First-principles data

crystal; space group; case; functional; result
monticellite (calcium magnesium orthosilicate); Pnma; (100) surface, Ca-terminated, with 2 O beneath; r2SCAN; "filled surface-state position with respect to the VB maximum 0.25 eV; scalar surface stress ½ Tr f (positive if tensile) -0.9 N/m"
CoNbO4; C2/m; -; r2SCAN; "NN Nb–O separation 1.78 Å; NN Co–O separation 1.85 Å"